Computed values

When a surface Y atom (bonded to 5 O, and to O of the adsorbate; 1.5 Å below the adsorbate-free surface's top heavy atom) beside reacted HCOOH (split into CHO2 (on Y) and H (on O)) on Y₂O₃(111) (bixbyite, hydroxylated, bridging OH: 3.1 nm⁻²) (surface coverage 0.52 nm⁻²) is calculated with r2SCAN ΔSCF on r2SCAN+rVV10 geometries (remark: its lab check passed, but had no case like this; other products may be lower; less sure for a transition metal in a compound), the Y 3d5/2 binding energy shift relative to the substrate peak is 0.53 eV, the initial-state term of ΔE_B(Y 3d5/2) relative to the substrate line is 0.52 eV and the relaxation contribution to the Y 3d5/2 chemical shift with respect to the substrate peak is 0.01 eV.